DFT results

1. Cs4Rb2SbBi (P-6m2), Ba substituting for Cs (next to 1 Bi, 4 Cs, 3 Rb and 3 Sb), 1 in 16: r²SCAN substitutional energy -0.05 eV
2. SiO2 (I-42d), Cd at the Si position, 1/16 substitution: LDA (remark: doubtful: it includes the strain energy of another functional's geometry) substitutional energy 11.16 eV
3. Ga8P5As3 (P3m1), Ge substituting for Ga (site 2 of 8), 1 in 24: OFR2 (remark: doubtful: it includes the strain energy of another functional's geometry) substitutional energy 1.65 eV
4. TaSi2 (P3212), Cu at the Ta position, 1/9 substitution: OFR2 (remark: doubtful: it includes the strain energy of another functional's geometry) substitutional energy 3.20 eV